Computed values

bare Rh(111) slab, surface Rh atom (bonded to H and 9 Rh, and to S of the adsorbate; 0.1 Å above the adsorbate-free surface's top heavy atom) beside reacted BuSH (split into C4H9S (on Rh) and H (on Rh)), coverage = 1.01/nm2
functional: r2SCAN ΔSCF on r2SCAN+rVV10 geometries
remark: its lab check passed, but had no case like this; other products may be lower
Fermi-referenced Rh 3d5/2 XPS binding energy calibrated to a single measured peak: 307.13 eV
Rh 3d5/2 relative binding energy (substrate line set to zero): -0.09 eV
Rh 3d5/2 XPS shift due to initial-state effects, measured from the substrate's own peak: -0.29 eV
core-hole screening contribution to the Rh 3d5/2 BE shift relative to the substrate signal: 0.20 eV